Calculated properties

Q: What does DFT (r2SCAN) give for monoclinic Ti8InBi2 (C2/m)?
A: The abs(CQ) for Bi is 104 MHz and the highest ν_NQR(Bi) is 16.4 MHz.

Q: What does DFT (r2SCAN) give for Y2Ni2Ge (C2/c)?
A: The yttrium 4d density of states at the Fermi energy per eV per yttrium atom is 0.65, the nickel 3d density of states at the Fermi energy per eV per nickel atom is 0.41, the germanium 4s density of states at the Fermi energy per eV per germanium atom is 0.030 and the germanium 4p density of states at the Fermi energy per eV per germanium atom is 0.34.

Q: What does r²SCAN+rVV10 give for HgPu(SO4)2 (C2/m)?
A: The average Bader volume per Hg atom is 32.4 Å³, the average Bader volume per Pu atom is 16.9 Å³, the average Bader volume per S atom is 3.6 Å³ and the average Bader volume per O atom is 16.8 Å³.

Task: estimate the r²SCAN+rVV10 result for monoclinic MnIn2AlSe6 (C2/c).
Answer: average Bader volume per Mn atom 11.8 Å³, average Bader volume per In atom 20.6 Å³, average Bader volume per Al atom 5.5 Å³ and average Bader volume per Se atom 30.8 Å³

Task: estimate the DFT (r2SCAN) result for SrFeGe3 (I4mm).
Answer: resistivity–mean free path product along the worst axis 69.7 ×10⁻¹⁶ Ω m²

Task: estimate the hybrid DFT (HSE06) result for tetragonal KSn (I4_1/acd).
Answer: computed E_gap 1.20 eV

Task: estimate the DFT (r2SCAN) result for orthorhombic ordered In1.5Al0.5F3 (Fmmm).
Answer: EFG Vzz (Al) -0.35 ×10²¹ V/m², asymmetry parameter η of the Al EFG tensor 0.41, abs(CQ) for Al 1.22 MHz and highest ν_NQR(Al) 0.356 MHz

Q: What does DFT (r2SCAN) give for monoclinic SrNb(PO4)2 (C2/m)?
A: The elastic constant C11 is 93.9 GPa, the elastic constant C12 is 50.5 GPa, the elastic constant C13 is 30.6 GPa, the elastic constant C22 is 180 GPa, the elastic constant C23 is 80.3 GPa and the elastic constant C33 is 110 GPa.

Task: estimate the r²SCAN+rVV10 result for monoclinic Na2USnTe4 (P2/m).
Answer: n(Te 5s) per atom summed over filled states 1.7, barycentre of the filled part of the Te 5s band referenced to the valence band edge Ev -10.80 eV, n(Te 5p) per atom summed over filled states 4.6 and barycentre of the filled part of the Te 5p band referenced to the valence band edge Ev -2.28 eV

Task: estimate the DFT (r2SCAN) result for monoclinic MnIr5 (Cm).
Answer: magnitude of the spin contribution to the manganese magnetic moment in the presence of SOC 3.59 μ_B

Task: estimate the r²SCAN+rVV10 result for monoclinic La3Y2ScTe6 (C2/m).
Answer: unscreened plasma energy of the conduction electrons 4.42 eV, minimum unscreened ħω_p over polarizations 4.26 eV, lowest plasmon excitation energy 15.12 eV, negative of the ratio of the real to the imaginary part of the permittivity at 633 nm 0.25, αs (opaque sample) 49 % and T_lum (film thickness 10 nm) 75 %

Task: estimate the DFT (r2SCAN) result for hexagonal Zr6GaBi2 (P-62m) (remark: metallic, and in good metals electrons carry most of the heat).
Answer: electron thermal conductivity ke at 300 K (WF law) 13 W/mK, ratio of bulk to shear moduli (K/G) 1.99, longitudinal sound velocity 4.63 km s⁻¹, vt 2.54 km s⁻¹, mean acoustic wave velocity 2.83 km s⁻¹, Debye temperature θD 297 K and minimum lattice thermal conductivity κ_min 0.67 W/mK